{"formula": "SnPbSSe", "sg": "Amm2", "case": "under uniaxial strain of +1.6% in the [100] direction", "xc": "rev-vdW-DF2", "remark": "doubtful", "mean electron effective mass [electron masses]": 0.13}
{"formula": "AlBN₂", "sg": "Cm", "case": "-1% (001) biaxial strain", "xc": "r2SCAN+rVV10", "mean electron effective mass [electron masses]": 0.77}
{"formula": "GeScSbTe₄", "case": "2D slab", "xc": "GGA-PBEsol", "mean electron effective mass [electron masses]": 0.44}
{"formula": "Zn₂MgSe₃", "sg": "Imm2", "xc": "LDA", "mean electron effective mass [electron masses]": 0.12}
{"formula": "ZrTi3O8", "sg": "C222", "case": "+1.6% biaxial strain in the (010) plane", "xc": "PW91", "mean electron effective mass [electron masses]": 0.64}
{"formula": "magnesium telluride (MgTe)", "sg": "P6₃mc", "case": "at 3 GPa", "xc": "GGA-PBE", "mean electron effective mass [electron masses]": 0.18}
{"formula": "MoWO₆", "case": "2D slab", "xc": "GGA-PBEsol", "mean electron effective mass [electron masses]": 0.47}
{"formula": "In₂SeS", "sg": "P-6m2", "xc": "r2SCAN+D4", "mean electron effective mass [electron masses]": 0.14}